Computed values

[DFT (PBEsol)] tetragonal In5Hf4Mg [P4/mmm] (remark: without LO-TO splitting): highest zone-center phonon = 204 cm⁻¹
[PET-OMat-S (machine-learned potential)] tetragonal Ni2MoTi3 [P4/mmm] (remark: without LO-TO splitting): highest zone-center phonon = 287 cm⁻¹